Calculated properties

Calculations on RuNiSi (space group Pnma, No. 62) with MACE-MPA-0 (machine-learned potential) yield a bulk modulus of 237 GPa.